- Hf2Mo2I5Cl9 [P1]: r2SCAN+U volume 35.6 Å³/atom